DFT results

Calculations on a free-standing 2.9 nm thick (110) film of Mo (Im-3m) (13 atomic layers, with 7.1 N atoms/nm² adsorbed in an ordered layer on the top face, 300 K, current along [1-1-1]) with r2SCAN (remark: not checked against measurements) yield a ballistic-limit G/W of 36.2 G₀/nm, a ballistic conductance per unit cross-sectional area of 0.968 ×10¹⁵ S/m², a conductance per unit cross section relative to bulk in the ballistic limit of 0.804, a σ/σ_bulk (same constant τ) of 0.647 and a ballistic conductance ratio G/G_clean (same crystallographic direction) of 0.781.
With HSE06, we obtain for Pd on C's site in C (Fd-3m) (charge +2) (remark: from a small supercell, whose images affect the defect strongly) an on-site IFC of Pd (isotropic) of 39.4 eV/Å².
With ωB97X-D3(BJ), we obtain for gaseous ZrF(NMe2)2⁻ (singlet, anion of: bis(dimethylamido)fluorozirconium) a ZPE of 4.445 eV.
With ωB97X-D3(BJ), we obtain for gaseous Rh(iPr-amd)(CO)⁻ (doublet, anion of: carbonyl(N,N'-diisopropylacetamidinato)rhodium) a min. Rh-N distance (centre to ligand) of 2.202 Å, a longest Rh(center)–N(ligand) distance of 2.244 Å, a rhodium–carbon distance (centre to ligand) of 1.795 Å, a minimum C-Rh-N angle of 116 °, a widest angle at rhodium between Rh–C and Rh–N bonds of 174 ° and an angle subtended at Rh by two N atoms of 60 °.
With LAK, we obtain for Al on Mo's site in a stack of amorphous Al2O3 between Mo(110) electrodes (in the electrode's outer plane at interface 1, at a site bonded to 3 Al + 10 Mo, 8.9×10¹³ per cm²) (remark: one site in one model; unstable Bader basins) a Q_Bader(Al) of 0.80 e.
Calculations on a ferroelectric Pca2_1 Hf0.5Zr0.5O2(001) film sandwiched between W(111) electrodes under short-circuit conditions (8 cation planes thick, ordered alloy, bcc W strained to fit the film, abrupt single-domain model, polarization counted from cubic fluorite, planes counted from the interface that the polarization points away from) with r2SCAN+rVV10 (remark: not checked against measurements; the electrode is strained by up to 6.7%) yield a mean Bader charge per cation in cation plane 1 of 2.57 e, a mean Bader charge per cation in cation plane 2 of 2.67 e, a mean Bader charge per cation in cation plane 3 of 2.67 e, a mean Bader charge per cation in cation plane 4 of 2.67 e, a mean Bader charge per cation in cation plane 5 of 2.67 e and a mean Bader charge per cation in cation plane 6 of 2.67 e.
With HSE06 on r2SCAN geometries, we obtain for crystalline InGaZnO4 (R3m) at a substitutional Ce doping level of 1.4×10²¹/cm³ (Ga-site fraction 11.1%) (crystal with Ga and Zn in separate layers, periodic array of neutral dopants, at the undoped r2SCAN lattice, no spin-orbit coupling) (remark: not checked against measurements) a calculated mean energy of the majority-spin Ce f level in the gap (above the valence band edge) of 2.89 eV, a calculated bottom of the majority-spin Ce f level in the gap (above the valence band edge) of 2.86 eV, a calculated top of the majority-spin Ce f level in the gap (above the valence band edge) of 2.92 eV, a filling of the majority-spin Ce f level in the gap of 100 % and a share on Ce of the majority-spin Ce f level in the gap of 91 %.
With scalar-relativistic r2SCAN, we obtain for an isolated neutral K–Rh atom pair (lowest electronic state found, classical scattering by the repulsive part of the potential, Rh striking K at rest, by laboratory energy) (remark: not checked against measurements) a nuclear stopping cross-section Sn(E) at E = 363 eV of 551 eV Å², a nuclear stopping cross-section Sn(E) at E = 1090 eV of 1040 eV Å², a nuclear stopping cross-section Sn(E) at E = 3632 eV of 1900 eV Å² and a nuclear stopping cross-section Sn(E) at E = 10896 eV of 2810 eV Å².